Computed values

Calculations on BaLu$_4$O$_8$Pb (space group Amm2, No. 38) with r2SCAN yield a maximum first-shell bond length around lead of 2.399 angstrom.
With r2SCAN, we obtain for Pb$_3$S$_2$Se$_2$Sn (space group Cmmm, No. 65) (at 6 GPa) a maximum first-shell bond length around lead of 2.973 angstrom and a ΔV/V of -8.843 %.
With r2SCAN, we obtain for OPb (space group Imm2, No. 44) (+1.6% biaxial strain in the (001) plane) (remark: doubtful: two programs disagree under PBEsol) a maximum first-shell bond length around lead of 2.715 angstrom.
Calculations on cotunnite (Cl$_2$Pb) (space group Pnma, No. 62) with r2SCAN yield a maximum first-shell bond length around lead of 3.124 angstrom.